| compound | symmetry | theory | ΔE_mix vs. C2/m SrPb2O2Cl2 and C2/m SrPb2O2Br2 [meV/atom] |
|---|---|---|---|
| Sr2Pb4O4Br3Cl | P1 | LDA | 1.102 |